Calculated properties

* AlB2-type zirconium boride: r²SCAN + Boltzmann transport with electron-phonon scattering (remark: this method missed its lab check on Hall coefficients for a constant mean free path) ordinary low-field Hall coefficient R_H for B ∥ a at 295 K (negative for electrons) -23.5 ×10⁻¹⁰ m³/C, initial slope dρ_H/dB of the ordinary Hall resistivity at 295 K for B ∥ c (negative if electron-like) -13.5 ×10⁻¹⁰ m³/C, 295 K ordinary Hall coeff. (low field, avg. over directions, − for electrons, + for holes) -20.2 ×10⁻¹⁰ m³/C, μ_Hall (295 K, e-ph scattering only, from direction-averaged quantities) 400 cm²/Vs
* YMgTl in P-62m, r2SCAN structure: HSE06 + Boltzmann transport with a constant mean free path (remark: the same calculation in r2SCAN missed its lab check; the mean Hall coefficient's sign depends on the scattering that is assumed; so anisotropic that a polycrystal's value can lie far from the mean) ordinary low-field Hall coefficient R_H for B ∥ a at 295 K (negative for electrons) -68.6 ×10⁻¹⁰ m³/C, initial slope dρ_H/dB of the ordinary Hall resistivity at 295 K for B ∥ c (negative if electron-like) 134 ×10⁻¹⁰ m³/C, 295 K ordinary Hall coeff. (low field, avg. over directions, − for electrons, + for holes) -1.16 ×10⁻¹⁰ m³/C
* ThCr2Si2-type SrPd₂Sb₂, at the r2SCAN equilibrium geometry: PBEsol + Boltzmann transport with a constant mean free path (remark: the same calculation in r2SCAN missed its lab check) ordinary low-field Hall coefficient R_H for B ∥ a at 295 K (negative for electrons) 1.54 ×10⁻¹⁰ m³/C, initial slope dρ_H/dB of the ordinary Hall resistivity at 295 K for B ∥ c (negative if electron-like) -1.00 ×10⁻¹⁰ m³/C, 295 K ordinary Hall coeff. (low field, avg. over directions, − for electrons, + for holes) 0.693 ×10⁻¹⁰ m³/C
* half-Heusler MgCuSb in F-43m: r²SCAN + Boltzmann transport with electron-phonon scattering (remark: this method missed its lab check on Hall coefficients for a constant mean free path) initial slope dρ_H/dB of the ordinary Hall resistivity at 295 K (negative if electron-like) 19.1 ×10⁻¹⁰ m³/C, lattice-scattering-limited Hall mobility at 295 K 74 cm²/Vs
* intermetallic Ca₂MgPt₂ in No. 71, r2SCAN-optimized geometry with lattice parameters a < b < c: r²SCAN with spin–orbit coupling + Boltzmann transport with a constant mean free path (remark: the same calculation in r2SCAN missed its lab check; a component's sign depends on the scattering that is assumed) ordinary low-field Hall coefficient R_H for B ∥ a at 295 K (negative for electrons) -0.240 ×10⁻¹⁰ m³/C, normal Hall coefficient at 295 K (low field along b, negative for n-type conduction) -2.32 ×10⁻¹⁰ m³/C, initial slope dρ_H/dB of the ordinary Hall resistivity at 295 K for B ∥ c (negative if electron-like) -1.06 ×10⁻¹⁰ m³/C, 295 K ordinary Hall coeff. (low field, avg. over directions, − for electrons, + for holes) -1.21 ×10⁻¹⁰ m³/C
* CaPtSi (calcium platinum silicide) in No. 198, at the r2SCAN equilibrium geometry: HSE06 + Boltzmann transport with a constant relaxation time (remark: the same calculation in r2SCAN missed its lab check on Hall coefficients for a constant mean free path) initial slope dρ_H/dB of the ordinary Hall resistivity at 295 K (negative if electron-like) 11.6 ×10⁻¹⁰ m³/C
* ScPdGe in P-62m, r2SCAN structure: LAK + Boltzmann transport with a constant relaxation time (remark: the same calculation in r2SCAN missed its lab check on Hall coefficients for a constant mean free path) ordinary low-field Hall coefficient R_H for B ∥ a at 295 K (negative for electrons) 1.42 ×10⁻¹⁰ m³/C, initial slope dρ_H/dB of the ordinary Hall resistivity at 295 K for B ∥ c (negative if electron-like) 0.635 ×10⁻¹⁰ m³/C, 295 K ordinary Hall coeff. (low field, avg. over directions, − for electrons, + for holes) 1.16 ×10⁻¹⁰ m³/C
* Ca2Pd2Ga in C2/c, r2SCAN structure, axes b < c < a: PBEsol + Boltzmann transport with a constant relaxation time (remark: the same calculation in r2SCAN missed its lab check on Hall coefficients for a constant mean free path; the mean Hall coefficient's sign depends on the scattering that is assumed; so anisotropic that a polycrystal's value can lie far from the mean) 295 K ordinary Hall coeff. (low field, avg. over directions, − for electrons, + for holes) -5.62 ×10⁻¹⁰ m³/C
* TaNiB₂ (tantalum nickel boride) in No. 62, geometry optimized at the r²SCAN level, axis convention b < a < c: r²SCAN with spin–orbit coupling + Boltzmann transport with a constant relaxation time (remark: the same calculation in r2SCAN missed its lab check on Hall coefficients for a constant mean free path; a component's sign depends on the scattering that is assumed; so anisotropic that a polycrystal's value can lie far from the mean) ordinary low-field Hall coefficient R_H for B ∥ a at 295 K (negative for electrons) 0.529 ×10⁻¹⁰ m³/C, normal Hall coefficient at 295 K (low field along b, negative for n-type conduction) 8.83 ×10⁻¹⁰ m³/C, initial slope dρ_H/dB of the ordinary Hall resistivity at 295 K for B ∥ c (negative if electron-like) -0.553 ×10⁻¹⁰ m³/C, 295 K ordinary Hall coeff. (low field, avg. over directions, − for electrons, + for holes) 2.94 ×10⁻¹⁰ m³/C
* Pd₃Tl₂S₂ (palladium thallium sulfide) in No. 166, at the r2SCAN equilibrium geometry: LAK + Boltzmann transport with a constant mean free path (remark: the same calculation in r2SCAN missed its lab check; a component's sign depends on the scattering that is assumed) ordinary low-field Hall coefficient R_H for B ∥ a at 295 K (negative for electrons) -6.59 ×10⁻¹⁰ m³/C, initial slope dρ_H/dB of the ordinary Hall resistivity at 295 K for B ∥ c (negative if electron-like) -1.58 ×10⁻¹⁰ m³/C, 295 K ordinary Hall coeff. (low field, avg. over directions, − for electrons, + for holes) -4.92 ×10⁻¹⁰ m³/C
* intermetallic K₂SnBi in No. 57, r2SCAN-relaxed structure, c < a < b: r²SCAN + Boltzmann transport with a constant relaxation time (remark: this method missed its lab check on Hall coefficients for a constant mean free path; without dispersion, so weakly bound layers or chains may lie too far apart; a component's sign depends on the scattering that is assumed; so anisotropic that a polycrystal's value can lie far from the mean; numerically unsure, as it hardly conducts in one direction) ordinary low-field Hall coefficient R_H for B ∥ a at 295 K (negative for electrons) -9.40 ×10⁻¹⁰ m³/C, normal Hall coefficient at 295 K (low field along b, negative for n-type conduction) 42.5 ×10⁻¹⁰ m³/C, initial slope dρ_H/dB of the ordinary Hall resistivity at 295 K for B ∥ c (negative if electron-like) -265 ×10⁻¹⁰ m³/C, 295 K ordinary Hall coeff. (low field, avg. over directions, − for electrons, + for holes) -77.4 ×10⁻¹⁰ m³/C
* intermetallic TaPd₂ in No. 71, r2SCAN-optimized geometry with lattice parameters a < b < c: PBEsol + Boltzmann transport with a constant relaxation time (remark: the same calculation in r2SCAN missed its lab check on Hall coefficients for a constant mean free path; the mean Hall coefficient's sign depends on the scattering that is assumed; so anisotropic that a polycrystal's value can lie far from the mean) ordinary low-field Hall coefficient R_H for B ∥ a at 295 K (negative for electrons) 0.953 ×10⁻¹⁰ m³/C, normal Hall coefficient at 295 K (low field along b, negative for n-type conduction) -1.13 ×10⁻¹⁰ m³/C, initial slope dρ_H/dB of the ordinary Hall resistivity at 295 K for B ∥ c (negative if electron-like) 0.616 ×10⁻¹⁰ m³/C, 295 K ordinary Hall coeff. (low field, avg. over directions, − for electrons, + for holes) 0.146 ×10⁻¹⁰ m³/C
* TaCr2 in P63/mmc, r2SCAN structure: r²SCAN + Boltzmann transport with a constant mean free path (remark: this method missed its lab check; the mean Hall coefficient's sign depends on the scattering that is assumed; the bands' parts of the mean Hall coefficient nearly cancel, so unequal scattering could change even its sign) ordinary low-field Hall coefficient R_H for B ∥ a at 295 K (negative for electrons) -0.310 ×10⁻¹⁰ m³/C, initial slope dρ_H/dB of the ordinary Hall resistivity at 295 K for B ∥ c (negative if electron-like) 0.430 ×10⁻¹⁰ m³/C, 295 K ordinary Hall coeff. (low field, avg. over directions, − for electrons, + for holes) -0.063 ×10⁻¹⁰ m³/C
* TaNi₂Te₂ (tantalum nickel telluride) in No. 62, geometry optimized at the r²SCAN level, axis convention b < a < c: r²SCAN + Boltzmann transport with a constant mean free path (remark: this method missed its lab check; without dispersion, so weakly bound layers or chains may lie too far apart; the mean Hall coefficient's sign depends on the scattering that is assumed; the bands' parts of the mean Hall coefficient nearly cancel, so unequal scattering could change even its sign; so anisotropic that a polycrystal's value can lie far from the mean; numerically unsure, as it hardly conducts in one direction) ordinary low-field Hall coefficient R_H for B ∥ a at 295 K (negative for electrons) 8.26 ×10⁻¹⁰ m³/C, normal Hall coefficient at 295 K (low field along b, negative for n-type conduction) -15.9 ×10⁻¹⁰ m³/C, initial slope dρ_H/dB of the ordinary Hall resistivity at 295 K for B ∥ c (negative if electron-like) 6.00 ×10⁻¹⁰ m³/C, 295 K ordinary Hall coeff. (low field, avg. over directions, − for electrons, + for holes) -0.533 ×10⁻¹⁰ m³/C
* intermetallic Ca₂Cu₂Ga in No. 71, r2SCAN-optimized geometry with lattice parameters a < b < c: LAK + Boltzmann transport with a constant relaxation time (remark: the same calculation in r2SCAN missed its lab check on Hall coefficients for a constant mean free path; the mean Hall coefficient's sign depends on the scattering that is assumed; so anisotropic that a polycrystal's value can lie far from the mean) ordinary low-field Hall coefficient R_H for B ∥ a at 295 K (negative for electrons) -2.54 ×10⁻¹⁰ m³/C, normal Hall coefficient at 295 K (low field along b, negative for n-type conduction) 0.789 ×10⁻¹⁰ m³/C, initial slope dρ_H/dB of the ordinary Hall resistivity at 295 K for B ∥ c (negative if electron-like) 1.56 ×10⁻¹⁰ m³/C, 295 K ordinary Hall coeff. (low field, avg. over directions, − for electrons, + for holes) -0.065 ×10⁻¹⁰ m³/C
* Hf₂CuSi₄ (hafnium copper silicide) in No. 63, r2SCAN-relaxed structure, c < a < b: r²SCAN + Boltzmann transport with a constant mean free path (remark: this method missed its lab check; a component's sign depends on the scattering that is assumed; so anisotropic that a polycrystal's value can lie far from the mean) ordinary low-field Hall coefficient R_H for B ∥ a at 295 K (negative for electrons) 9.82 ×10⁻¹⁰ m³/C, normal Hall coefficient at 295 K (low field along b, negative for n-type conduction) 0.176 ×10⁻¹⁰ m³/C, initial slope dρ_H/dB of the ordinary Hall resistivity at 295 K for B ∥ c (negative if electron-like) 7.67 ×10⁻¹⁰ m³/C, 295 K ordinary Hall coeff. (low field, avg. over directions, − for electrons, + for holes) 5.89 ×10⁻¹⁰ m³/C
* LaNiC₂ (lanthanum nickel dicarbide) in No. 38, r2SCAN-optimized geometry with lattice parameters a < b < c: HSE06 + Boltzmann transport with a constant relaxation time (remark: the same calculation in r2SCAN missed its lab check on Hall coefficients for a constant mean free path; a component's sign depends on the scattering that is assumed; so anisotropic that a polycrystal's value can lie far from the mean) ordinary low-field Hall coefficient R_H for B ∥ a at 295 K (negative for electrons) 8.47 ×10⁻¹⁰ m³/C, normal Hall coefficient at 295 K (low field along b, negative for n-type conduction) -1.10 ×10⁻¹⁰ m³/C, initial slope dρ_H/dB of the ordinary Hall resistivity at 295 K for B ∥ c (negative if electron-like) -0.782 ×10⁻¹⁰ m³/C, 295 K ordinary Hall coeff. (low field, avg. over directions, − for electrons, + for holes) 2.20 ×10⁻¹⁰ m³/C
* CrB-type nickel monoboride, a < c < b: PBEsol + Boltzmann transport with electron-phonon scattering (remark: the same calculation in r2SCAN missed its lab check on Hall coefficients for a constant mean free path) ordinary low-field Hall coefficient R_H for B ∥ a at 295 K (negative for electrons) 1.14 ×10⁻¹⁰ m³/C, normal Hall coefficient at 295 K (low field along b, negative for n-type conduction) 3.75 ×10⁻¹⁰ m³/C, initial slope dρ_H/dB of the ordinary Hall resistivity at 295 K for B ∥ c (negative if electron-like) 1.62 ×10⁻¹⁰ m³/C, 295 K ordinary Hall coeff. (low field, avg. over directions, − for electrons, + for holes) 2.17 ×10⁻¹⁰ m³/C, μ_Hall (295 K, e-ph scattering only, from direction-averaged quantities) 22 cm²/Vs
* RhBi2 in P-1, r2SCAN structure, axes a < b < c: r²SCAN + Boltzmann transport with a constant mean free path (remark: this method missed its lab check; without dispersion, so weakly bound layers or chains may lie too far apart; a component's sign depends on the scattering that is assumed; the bands' parts of the mean Hall coefficient nearly cancel, so unequal scattering could change even its sign) 295 K ordinary Hall coeff. (low field, avg. over directions, − for electrons, + for holes) 9.45 ×10⁻¹⁰ m³/C
* FeB-type zirconium monosilicide, r2SCAN-relaxed structure, b < c < a: r²SCAN + Boltzmann transport with a constant relaxation time (remark: this method missed its lab check on Hall coefficients for a constant mean free path; a component's sign depends on the scattering that is assumed) ordinary low-field Hall coefficient R_H for B ∥ a at 295 K (negative for electrons) -13.1 ×10⁻¹⁰ m³/C, normal Hall coefficient at 295 K (low field along b, negative for n-type conduction) -26.7 ×10⁻¹⁰ m³/C, initial slope dρ_H/dB of the ordinary Hall resistivity at 295 K for B ∥ c (negative if electron-like) -8.99 ×10⁻¹⁰ m³/C, 295 K ordinary Hall coeff. (low field, avg. over directions, − for electrons, + for holes) -16.3 ×10⁻¹⁰ m³/C
* intermetallic Na₂Au in No. 140, at the r2SCAN equilibrium geometry: r²SCAN with spin–orbit coupling + Boltzmann transport with a constant relaxation time (remark: the same calculation in r2SCAN missed its lab check on Hall coefficients for a constant mean free path; a component's sign depends on the scattering that is assumed; so anisotropic that a polycrystal's value can lie far from the mean) ordinary low-field Hall coefficient R_H for B ∥ a at 295 K (negative for electrons) -1.44 ×10⁻¹⁰ m³/C, initial slope dρ_H/dB of the ordinary Hall resistivity at 295 K for B ∥ c (negative if electron-like) 1.83 ×10⁻¹⁰ m³/C, 295 K ordinary Hall coeff. (low field, avg. over directions, − for electrons, + for holes) -0.348 ×10⁻¹⁰ m³/C
* La2Rh7 in R-3m, r2SCAN structure: r²SCAN with spin–orbit coupling + Boltzmann transport with a constant relaxation time (remark: the same calculation in r2SCAN missed its lab check on Hall coefficients for a constant mean free path; so anisotropic that a polycrystal's value can lie far from the mean) ordinary low-field Hall coefficient R_H for B ∥ a at 295 K (negative for electrons) 0.904 ×10⁻¹⁰ m³/C, initial slope dρ_H/dB of the ordinary Hall resistivity at 295 K for B ∥ c (negative if electron-like) 1.96 ×10⁻¹⁰ m³/C, 295 K ordinary Hall coeff. (low field, avg. over directions, − for electrons, + for holes) 1.25 ×10⁻¹⁰ m³/C
* L12 ScPt₃, at the r2SCAN equilibrium geometry: LAK + Boltzmann transport with a constant mean free path (remark: the same calculation in r2SCAN missed its lab check) initial slope dρ_H/dB of the ordinary Hall resistivity at 295 K (negative if electron-like) 2.94 ×10⁻¹⁰ m³/C
* LiSn in P2/m, r2SCAN structure, axes b < a < c: LAK + Boltzmann transport with a constant relaxation time (remark: the same calculation in r2SCAN missed its lab check on Hall coefficients for a constant mean free path; so anisotropic that a polycrystal's value can lie far from the mean) 295 K ordinary Hall coeff. (low field, avg. over directions, − for electrons, + for holes) 0.812 ×10⁻¹⁰ m³/C